compound; space group; functional; calculated onset above band gap [eV]; onset of direct absorption at 10 per μm [eV]; direct absorption at 589 nm [per μm]; efficiency of an ideal solar cell 0.5 μm thick by direct absorption [%]
Tl₂InVBr₆; P-1; r2SCAN+U+rVV10 shifted to the HSE06 gap; 0.03; 1.75; 0.63; 24.9